Simulation summary

Calculations on the etch step (*O)3Si(OH) + HCl(g) → (*O)3SiCl + H2O(g) (HCl replacing OH) on amorphous SiO2 with 4.1 OH per nm² (at a site where one Si atom starts bonded to O at 1.59, O at 1.61, O at 1.64, O at 1.65 Å, 1.45 nm² cell) with ωB97M-V//r2SCAN+rVV10 with a CCSD(T) cluster correction (remark: r2SCAN+rVV10 missed its lab check on barriers; a lower path may exist; one patch of a glass that a learned potential made; one site of one small amorphous model; the surface is metastable, as it has a lower form) yield an activation barrier (from the adsorbed state) of 1.38 eV, a transition-state energy (relative to the separated reactants) of 0.99 eV and a reverse barrier (from the adsorbed products) of 0.70 eV.

Calculations on the etch step (*Si)3SiF + HCl(g) → (*Si)2SiClF + *SiH (HCl breaking the Si-Si back bond) on Si(111), with one H on each top Si atom (1.15 nm² cell) with ωB97M-V//r2SCAN+rVV10 with a CCSD(T) cluster correction (remark: r2SCAN+rVV10 missed its lab check on barriers) yield an activation barrier (from the adsorbed state) of 2.08 eV, a transition-state energy (relative to the separated reactants) of 1.87 eV and a reverse barrier of 2.01 eV.